DFT results

According to r2SCAN, W4MoN5 in No. 187 (uniaxially strained by +0.5% along [0001]) has an electronic DOS in a window of about ±0.2 eV centered on the Fermi energy of 0.516 states/eV per atom, an E(ε) − E(0) of 0.375 meV atom⁻¹ and a uniaxial stress (tension positive) of 2.898 GPa.
According to AM05, Sn2CdZnO4 in No. 123 (remark: without LO-TO splitting) has a maximum zone-center phonon frequency (no LO-TO splitting) of 284 cm^-1.
At the LDA level, germanium (remark: doubtful: it includes the strain energy of another functional's geometry) shows a total energy per atom referenced to the hexagonal diamond (lonsdaleite) phase of -15.60 meV atom⁻¹.
According to PBE, La4Y2O9 in No. 146 (-0.5% biaxial strain parallel to (0001)) has a theoretical band gap E_g of 4.06 eV.
At the HSE06 level, ZrSSe in P3m1 shows a theoretical minimum direct energy gap of 2.007 eV.
At the rigid-ion Morse (force field) level, Mg3ZnSn2O8 in No. 166 (uniaxially strained by +0.8% along [0001]) shows an E(ε) − E(0) of 0.535 meV atom⁻¹ and a uniaxial stress (tension positive) of 1.870 GPa.
According to PBE, Li2CdSiS4 in I-4 (-1% uniaxial strain along [001]) has a minimum optical phonon frequency ω_min at the Γ point (imaginary modes negative) of 87.71 cm^-1 and a direction-averaged optical dielectric constant of 4.624.
According to PBE, MgCdZnO3 in No. 8 has a shortest Zn–neighbor distance in the first coordination shell of 1.987 Å and a largest Zn–ligand distance in the first coordination shell of 2.043 Å.